According to GGA-PBEsol, Ti2SiGe3 (P2/c) has a volume per atom of 15.1 Å³ per atom.